BaAuScSe3 (space group P21/m) | HSE06+SOC | equilibrium electron-hole pair density of the undoped crystal at 600 K 1.3e+16 cm^-3 | equilibrium electron-hole pair density of the undoped crystal at 900 K 3.9e+17 cm^-3